Computed values

Y5Si4(010) surface (Pnma) by DFT (LDA) → work function 4.65 eV
Hf5MoN6 (C2/m) by DFT-r2SCAN → total magnetic moment per atom 0.00 Bohr magnetons per atom
EuAg15CdIn15Se16S16 (P1) by DFT-HSE06 → calculated E_g 1.08 eV
ThHf2O6 (Pnma) by DFT-HSE06 → calculated E_g 6.49 eV